DFT results

YRu2Sb2 in I4/mmm
functional: r²SCAN
nearest neighbours (Ru–Sb): 2.55 Å
nearest neighbours (Y–Sb): 3.41 Å

FeCoSn$_{4}$ in I422, no. 97
functional: r²SCAN
nearest neighbours (Fe–Co): 2.66 Å
nearest neighbours (Fe–Sn): 2.79 Å

Tm$_{2}$Ru$_{2}$O$_{7}$ in Fd$\bar{3}$m, no. 227
functional: r²SCAN
nearest neighbours (Ru–O): 1.99 Å
nearest neighbours (Tm–O): 2.18 Å

Sc$_{2}$Co in C2/m, no. 12
functional: r²SCAN
nearest neighbours (Sc–Co): 2.59 Å